Computed values

At the r2SCAN+rVV10 level, TbAsO4(100)/SnO2(110) shows a W_sep of 0.888 J/m², a shortest interfacial contact distance of 2.13 Å and an interface dipole potential of -0.389 eV. At the r2SCAN+rVV10 level, Na(100)/Y3Ge4(001) shows a W_sep of 0.947 J/m², a shortest interfacial contact distance of 2.93 Å and a V_CPD of -1.81 eV. At the r2SCAN+rVV10 level, Fd-3m YRh2(110) on P2/c InTaO4(010), fit 2 (remark: this method failed a lab check: work of separation) shows a W_sep of 2.38 J/m². At the r2SCAN+rVV10 level, P4mm BaTiO3(210) on Cmcm SnSe(010) shows a W_sep of 0.892 J/m², a shortest interfacial contact distance of 2.13 Å and an interface dipole potential of -2.07 eV. According to r2SCAN+rVV10, I4/mmm WSi2(001) on C2/m NbAs2(10-1), fit 3 has a W_sep of 2.09 J/m², a shortest interfacial contact distance of 2.30 Å and a V_CPD of -0.442 eV. At the r2SCAN+rVV10 level, Ti5Si4(101)/Ir(110) shows a W_sep of 5.79 J/m², a shortest interfacial contact distance of 2.31 Å and a V_CPD of -0.581 eV. According to r2SCAN+rVV10, Sn(100)/WN(10-10), fit 3 has a W_sep of 0.812 J/m², a shortest interfacial contact distance of 2.35 Å and a V_CPD of -0.903 eV. At the r2SCAN+rVV10 level, Sb2Te(0001)/RbPrSe2(0001) (remark: this method failed a lab check: work of separation) shows a W_sep of 0.265 J/m². According to r2SCAN+rVV10, ZnSb(100)/Si(110) has a W_sep of 1.56 J/m², a shortest interfacial contact distance of 2.34 Å and an interface dipole potential of -0.532 eV. According to r2SCAN+rVV10, Pnma MoO3(100) on P21/m V2O5(001) has a W_sep of 0.178 J/m², a shortest interfacial contact distance of 2.59 Å and an interface dipole potential of 0.0642 eV. According to r2SCAN+rVV10, Mo3Te4(10-11)/AlN(11-20) (remark: this method failed a lab check: work of separation) has a W_sep of 0.856 J/m². According to r2SCAN+rVV10, Re(0001)/rhombohedral Ga2O3(0001) (remark: this method failed a lab check: work of separation) has a W_sep of 2.74 J/m². At the r2SCAN+rVV10 level, Pt(111) on Ga2O3(01−12) (corundum structure) (remark: this method failed a lab check: a work of adhesion's change between two substrates) shows a W_sep of 1.62 J/m², an adhesion work (no more than twice the surface energy of the metal) of 1.62 J/m² and a Young's contact angle of 103 deg. At the r2SCAN+rVV10 level, Pnma Fe3C(110) on R-3m RbLaS2(10-14) (remark: this method failed a lab check: work of separation) shows a W_sep of 1.36 J/m². At the r2SCAN+rVV10 level, Nb(110)/CuGaS2(101) (remark: this method failed a lab check: work of separation) shows a W_sep of 2.57 J/m². At the r2SCAN+rVV10 level, AlNbO4(20-1)/SnO2(101) shows a W_sep of 1.18 J/m², a shortest interfacial contact distance of 2.06 Å and an interface dipole potential of -0.839 eV.